First-principles data

With PBEsol+D3, we obtain for CsRb2Au3As2 (space group R-3m) (remark: doubtful: it includes the strain energy of another functional's geometry) a formation energy of -0.39 eV per atom.

With RPA@r2SCAN, we obtain for AuRhO2 (space group P63/mmc) a formation energy of -0.60 eV per atom.

With rev-vdW-DF2, we obtain for In4AlAs4Sb (space group R3m) a formation energy of -0.19 eV per atom.

With PBEsol, we obtain for Nb3Co4Cu (space group I4/mmm) a formation energy of -0.09 eV per atom.